First-principles data

r²SCAN run on Cu₅Ge₂ in Cmcm finished: copper 3d density of states at the Fermi energy per eV per copper atom = 0.12, germanium 4s density of states at the Fermi energy per eV per germanium atom = 0.064, germanium 4p density of states at the Fermi energy per eV per germanium atom = 0.55
r²SCAN run on Y₂RuZn in Fm3̄m finished: yttrium 4d density of states at the Fermi energy per eV per yttrium atom = 0.59, ruthenium 4d density of states at the Fermi energy per eV per ruthenium atom = 0.60, zinc 3d density of states at the Fermi energy per eV per zinc atom = 0.013
r²SCAN run on PtCu₅Zn₄ in C2/m finished: platinum 5d density of states at the Fermi energy per eV per platinum atom = 0.27, copper 3d density of states at the Fermi energy per eV per copper atom = 0.096, zinc 3d density of states at the Fermi energy per eV per zinc atom = 0.007
r²SCAN run on Fe₇Al₁₂ in P1̄ finished: iron 3d density of states at the Fermi energy per eV per iron atom = 0.73, aluminum 3p density of states at the Fermi energy per eV per aluminum atom = 0.12
r²SCAN run on La₂Ag₆Ga₃ in P6̄2m finished: lanthanum 5d density of states at the Fermi energy per eV per lanthanum atom = 0.78, lanthanum 4f density of states at the Fermi energy per eV per lanthanum atom = 0.082, silver 4d density of states at the Fermi energy per eV per silver atom = 0.054, gallium 4s density of states at the Fermi energy per eV per gallium atom = 0.029, gallium 4p density of states at the Fermi energy per eV per gallium atom = 0.54
r²SCAN run on MgCoNi in Imma finished: cobalt 3d density of states at the Fermi energy per eV per cobalt atom = 0.70, nickel 3d density of states at the Fermi energy per eV per nickel atom = 0.43
r²SCAN run on ZrTiCSe in P-3m1 finished: zirconium 4d density of states at the Fermi energy per eV per zirconium atom = 0.23, titanium 3d density of states at the Fermi energy per eV per titanium atom = 0.44, carbon 2p density of states at the Fermi energy per eV per carbon atom = 0.025, selenium 4p density of states at the Fermi energy per eV per selenium atom = 0.028
r²SCAN run on Sc₄PdCu₂Zn in R3̄m finished: scandium 3d density of states at the Fermi energy per eV per scandium atom = 0.73, palladium 4d density of states at the Fermi energy per eV per palladium atom = 0.14, copper 3d density of states at the Fermi energy per eV per copper atom = 0.095, zinc 3d density of states at the Fermi energy per eV per zinc atom = 0.015
r²SCAN run on Hf₂CoGa in P2₁/m finished: hafnium 5d density of states at the Fermi energy per eV per hafnium atom = 0.60, cobalt 3d density of states at the Fermi energy per eV per cobalt atom = 0.40, gallium 4s density of states at the Fermi energy per eV per gallium atom = 0.020, gallium 4p density of states at the Fermi energy per eV per gallium atom = 0.21
r²SCAN run on Ca2AuAl in Amm2 finished: calcium 3d density of states at the Fermi energy per eV per calcium atom = 0.60, gold 5d density of states at the Fermi energy per eV per gold atom = 0.080, aluminum 3p density of states at the Fermi energy per eV per aluminum atom = 0.92
r²SCAN run on CsSrRhO₃ in C2/m finished: strontium 4d density of states at the Fermi energy per eV per strontium atom = 0.052, rhodium 4d density of states at the Fermi energy per eV per rhodium atom = 1.00, oxygen 2p density of states at the Fermi energy per eV per oxygen atom = 0.24
r²SCAN run on ZrNbAu₂Ge₄ in P4mm finished: zirconium 4d density of states at the Fermi energy per eV per zirconium atom = 0.44, niobium 4d density of states at the Fermi energy per eV per niobium atom = 0.54, gold 5d density of states at the Fermi energy per eV per gold atom = 0.053, germanium 4s density of states at the Fermi energy per eV per germanium atom = 0.023, germanium 4p density of states at the Fermi energy per eV per germanium atom = 0.17
r²SCAN+U run on lanthanum manganese oxide (LaMnO₃) in C2/c finished: lanthanum 5d density of states at the Fermi energy per eV per lanthanum atom = 0.003, lanthanum 4f density of states at the Fermi energy per eV per lanthanum atom = 0.003, manganese 3d density of states at the Fermi energy per eV per manganese atom = 0.13, oxygen 2p density of states at the Fermi energy per eV per oxygen atom = 0.037
r²SCAN run on Rh₂TiAl in Fm3̄m finished: rhodium 4d density of states at the Fermi energy per eV per rhodium atom = 0.77, titanium 3d density of states at the Fermi energy per eV per titanium atom = 0.85, aluminum 3p density of states at the Fermi energy per eV per aluminum atom = 0.32
r²SCAN+rVV10 run on SrCaPdZn in R3m finished: strontium 4d density of states at the Fermi energy per eV per strontium atom = 0.60, calcium 3d density of states at the Fermi energy per eV per calcium atom = 0.42, palladium 4d density of states at the Fermi energy per eV per palladium atom = 0.11, zinc 3d density of states at the Fermi energy per eV per zinc atom = 0.006
r²SCAN run on Ta₄FeC₂ in Cmcm finished: tantalum 5d density of states at the Fermi energy per eV per tantalum atom = 0.42, iron 3d density of states at the Fermi energy per eV per iron atom = 0.86, carbon 2p density of states at the Fermi energy per eV per carbon atom = 0.092